Computed values

LiTiSn2O6 in I4/m, #87; SevenNet-0 (machine-learned potential); enthalpy of formation: -1.8 eV/atom